Simulation summary

- Si(nPr)(OMe)3 adsorbed on amorphous SiO2 with 4.1 OH per nm², adsorbed without dissociation, 0.69/nm²: HSE06-D3//r²SCAN+rVV10 (remark: the same calculation in r2SCAN+rVV10 missed its lab check; one small patch, and a learned potential made the glass; the surface is metastable, as it has a lower form) binding energy to the surface (negative if bound) -1.54 eV
- octafluorocyclobutane adsorbed on Si(100)-(2×1), with one F on each dimer atom, adsorbed without dissociation, 0.85/nm²: RPBE-D3//r²SCAN+rVV10 (remark: not checked against measurements) binding energy to the surface (negative if bound) -0.10 eV
- MoOCl2 adsorbed on the Si-terminated (10-11) surface of hexagonal MoSi2: optB88-vdW//rev-vdW-DF2 (remark: the same calculation in rev-vdW-DF2 missed its lab check) ΔE_ads (negative for stable adsorption) -4.33 eV, energy of formation from Mo(s), HCl(g), H2O(g) and H2(g) -3.56 eV
- ZrCp(NMe2)3 adsorbed on fluorinated α-Al2O3(0001), with 15.3 bridging F per nm², adsorbed without dissociation, 0.73/nm²: RPBE-D3//r²SCAN+rVV10 (remark: not checked against measurements) binding energy to the surface (negative if bound) -0.64 eV
- adsorption system of NF3 on hydroxylated HfO2(-111) (monoclinic phase), 2.3 terminal and 2.3 bridging OH nm^-2, adsorbed without dissociation, 0.76/nm²: HSE06-D3//r²SCAN+rVV10 (remark: not checked against measurements; at best metastable, as a reacted form is lower in r2SCAN+rVV10) binding energy to the surface (negative if bound) -0.37 eV
- GaMe3 adsorbed on Mo(110), with half a layer of O in threefold hollows (2×1), coverage 0.89 per nm², intact: r²SCAN+rVV10 (remark: not checked against measurements; at best metastable, as a reacted form is lower in r2SCAN+rVV10) binding energy to the surface (negative if bound) -0.92 eV
- Zr(NMe2)4 adsorbed on β-Si3N4(0001) with 6.0 NH2 and 6.0 NH per nm², coverage 0.67 per nm², intact: r²SCAN+rVV10 (remark: not checked against measurements) binding energy to the surface (negative if bound) -0.94 eV
- Ru(10-11) with adsorbed N2H4: RPBE//rev-vdW-DF2 (remark: the same calculation in rev-vdW-DF2 missed its lab check) ΔE_ads (negative for stable adsorption) -0.96 eV, energy of formation from NH3(g) and H2(g) 1.05 eV